rMS-RPBEl predicts that XeC2O4F2 [C2/m] (remark: doubtful) has a direction-averaged hole mass m_h (harmonic mean) of 5.610 m₀.
DFT (PBEsol) gives Pb2Ti4O9F2 [C2/m] a direction-averaged hole mass m_h (harmonic mean) of 2.101 m₀.
DFT (PBEsol) gives Ca2OPo [P4/nmm] (remark: doubtful) a direction-averaged hole mass m_h (harmonic mean) of 0.566 m₀.
DFT (PBEsol) predicts that CuBSSe [Cc] (pressure: 8 GPa) has a direction-averaged hole mass m_h (harmonic mean) of 0.332 m₀.
r2SCAN+rVV10 predicts that InGaAl3Sb5 [Cm] (under biaxial strain of +1.6% in the (001) plane, other dimensions fixed) has a direction-averaged hole mass m_h (harmonic mean) of 0.134 m₀.
DFT-LDA predicts that BeGa2SiN4 [I-42m] has a direction-averaged hole mass m_h (harmonic mean) of 0.553 m₀.
DFT (PBEsol) predicts that Cu2MoO4 [C2/c] (remark: doubtful) has a direction-averaged hole mass m_h (harmonic mean) of 2.226 m₀.
r2SCAN meta-GGA predicts that CaSiOSe2 [P212121] (remark: doubtful) has a direction-averaged hole mass m_h (harmonic mean) of 1.259 m₀.
PBEsol+D3 gives HgGa2S2Se2 [P1] a direction-averaged hole mass m_h (harmonic mean) of 0.332 m₀.
HSE06 hybrid DFT predicts that RbLiGeF6 [P312] (remark: doubtful) has a direction-averaged hole mass m_h (harmonic mean) of 8.541 m₀.
r2SCAN meta-GGA gives KTlZn2As2 [P-3m1] (in the KTlZn2P2 lattice) a direction-averaged hole mass m_h (harmonic mean) of 0.170 m₀.
DFT (PBEsol) gives Li2GeBr4 [I4/mmm] a direction-averaged hole mass m_h (harmonic mean) of 0.134 m₀.
DFT (PBEsol) gives SrGeH6 [R-3m] (remark: doubtful: the gap is so narrow that the bands may be inverted) a direction-averaged hole mass m_h (harmonic mean) of 0.504 m₀.
r2SCAN meta-GGA predicts that Li2CdSiSe4 [I-42m] (remark: doubtful) has a direction-averaged hole mass m_h (harmonic mean) of 1.266 m₀.
DFT-LDA gives Pb4H6Cl10Si4 [P-1] (-3.6% strain applied along the [100] axis) (remark: doubtful) a direction-averaged hole mass m_h (harmonic mean) of 4.899 m₀.
DFT (PBEsol) gives Li2MgSnS4 [Pc] a direction-averaged hole mass m_h (harmonic mean) of 0.700 m₀.
HSE06 hybrid DFT predicts that hafnium oxide [Pmn21] (+1.12% shear deformation between [100] and [010]) (remark: doubtful) has a direction-averaged hole mass m_h (harmonic mean) of 2.917 m₀.
rev-vdW-DF2 predicts that BiInS3 [Cmc21] (remark: doubtful) has a direction-averaged hole mass m_h (harmonic mean) of 0.767 m₀.
r2SCAN+D4 gives C20H10N2 [P-1] (pressure: 3 GPa) a direction-averaged hole mass m_h (harmonic mean) of 2.262 m₀.
r2SCAN+rVV10 predicts that C5H13N3O3 [P-1] (-1% (001) biaxial strain) (remark: doubtful) has a direction-averaged hole mass m_h (harmonic mean) of 8.150 m₀.
r2SCAN meta-GGA gives AgHgPS4 [I-4] (in the NaHgPS4 lattice) (remark: doubtful) a direction-averaged hole mass m_h (harmonic mean) of 0.904 m₀.
DFT (PBEsol) gives Na8SF6 [R-3] (remark: doubtful) a direction-averaged hole mass m_h (harmonic mean) of 8.004 m₀.
r2SCAN meta-GGA predicts that In3Ga4BN8 [P3m1] has a direction-averaged hole mass m_h (harmonic mean) of 0.450 m₀.
DFT (PBEsol) gives Al6AsP5 [Cm] (-2% uniaxial strain along [001]) a direction-averaged hole mass m_h (harmonic mean) of 0.345 m₀, an elastic strain energy of 3.157 meV atom⁻¹ and a σ (uniaxial, tension positive) of -2.371 GPa.